With r²SCAN shifted to the HSE06 gap, we obtain for BaSrCu2O4 (Amm2) a constringence of 9.0.

Calculations on NaHgAs (Fddd) with r²SCAN+rVV10 yield a V$_{zz}$ at the Hg nucleus of -72.7 ×10²¹ V/m² and a η$_Q$(Hg) of 0.25.

Calculations on the Mössbauer signal from 197Au nuclei in AuCoTe$_2$ (R$\bar{3}$m, #166) with r2SCAN meta-GGA yield a quadrupole splitting ΔE$_Q$ of Au of -4.33 mm/s, a V$_{zz}$ at the Au nucleus of -40.8 ×10²¹ V/m² and a η$_Q$(Au) of 0.00.

With r2SCAN meta-GGA, we obtain for VRhAu (Cmcm) a V$_{zz}$ at the Au nucleus of -16.0 ×10²¹ V/m², a η$_Q$(Au) of 0.44, a magnitude of the Au quadrupole coupling constant of 211 MHz and a maximum gold nuclear quadrupole resonance (NQR) frequency of 109 MHz.